Ca2H3I in P-3m1 was studied in r²SCAN, where its energy of formation equals -0.95 eV per atom.

Ga6Nd in P4/nbm, #125 was studied in r²SCAN, where its energy of formation equals -0.39 eV per atom.

Mg5Rb2Sb4 in Cmcm, #63 was studied in r2SCAN+rVV10, where its energy of formation equals -0.66 eV per atom.

Within r²SCAN, Li2PbSSe3Si in Cm, #8 is found to have an energy of formation of -0.97 eV per atom.

GaIrRuZr in F-43m, #216 was studied in r²SCAN, where its energy of formation equals -0.80 eV per atom.

Cl8Co2PbRb in R-3, #148 was studied in r2SCAN+U+rVV10, where its energy of formation equals -1.19 eV per atom.

Within r2SCAN+rVV10, HoH2Br in R-3m is found to have an energy of formation of -1.28 eV per atom.

Within r²SCAN, VFe2Pt9 in P4/mmm is found to have an energy of formation of -0.38 eV per atom.

Within r²SCAN, Zn28In in I-43m is found to have an energy of formation of 0.07 eV per atom.

CuO2Pt in Pmmm, #47 was studied in r2SCAN+U, where its energy of formation equals -0.66 eV per atom.

Ba3Bi3Sn2 in C2/m, #12 was studied in r2SCAN+rVV10, where its energy of formation equals -0.81 eV per atom.

Within r²SCAN, GeP3Pd4Sr2 in P-4m2, #115 is found to have an energy of formation of -0.81 eV per atom.

Within r²SCAN, CoSn2Ti6 in P-62m, #189 is found to have an energy of formation of -0.34 eV per atom.

Within r²SCAN, F5NaSn2 in P4_2/nbc, #133 is found to have an energy of formation of -2.58 eV per atom.

Cs2GeI4 in I4/mmm was studied in r2SCAN+rVV10, where its energy of formation equals -1.17 eV per atom.

Within r²SCAN, HLaSn in Cmcm, #63 is found to have an energy of formation of -0.83 eV per atom.

Al2Ca3Ni4 in C2/m, #12 was studied in r²SCAN, where its energy of formation equals -0.33 eV per atom.

Within r²SCAN, Ni5Pd3 in P4/mmm, #123 is found to have an energy of formation of 0.04 eV per atom.

Within r²SCAN, Na3Ga(SO4)3 in R-3 is found to have an energy of formation of -1.83 eV per atom.

Within r²SCAN, CmFePO in P4/nmm, #129 is found to have an energy of formation of -1.96 eV per atom.

Au3Rb2 in Immm, #71 was studied in r²SCAN, where its energy of formation equals -0.34 eV per atom.

Within r²SCAN, As2Hf6Ir in P-62m, #189 is found to have an energy of formation of -0.84 eV per atom.

Rb2Cu2ThSe4 in C2/m was studied in r2SCAN+rVV10, where its energy of formation equals -1.31 eV per atom.

PScZr in Pnma, #62 was studied in r²SCAN, where its energy of formation equals -1.15 eV per atom.

Within r²SCAN, As4Cu3PtSr2 in P-4m2, #115 is found to have an energy of formation of -0.63 eV per atom.

GaTi2V2 in C2/m, #12 was studied in r²SCAN, where its energy of formation equals -0.19 eV per atom.

Within r²SCAN, EuH6IrK in F-43m, #216 is found to have an energy of formation of -0.62 eV per atom.

Within r2SCAN+U, Mg2MnO6V in P1, #1 is found to have an energy of formation of -2.52 eV per atom.

Within r²SCAN, BaGaGeZn2 in I4mm, #107 is found to have an energy of formation of -0.43 eV per atom.

Within r²SCAN, N2Pb3Sr9 in P-3m1, #164 is found to have an energy of formation of -0.77 eV per atom.

Ca2NiCu3Ga4 in P-4m2 was studied in r²SCAN, where its energy of formation equals -0.36 eV per atom.

Ac2FNTe in I-4m2, #119 was studied in r2SCAN+rVV10, where its energy of formation equals -2.56 eV per atom.